Compound	Case	Theory	Electron work function [eV]
BAs	(110) film, about 14 Å thick, with Sb for the outermost As	GGA-PBE	4.37